Simulation summary

We ran r2SCAN meta-GGA on an In atom (bonded to 6 O at 2.03 to 2.33 Å) in a-In–Ga–Zn–O with cation ratio In:Ga:Zn = 3:1:1 (non-defective cell, melt-quench realization 8) (remark: such values missed their lab check, which had only other elements; a learned potential made the glass) and found that its quadrupole coupling C_Q of ¹¹⁵In is 156 MHz and its field-gradient asymmetry η is 0.76.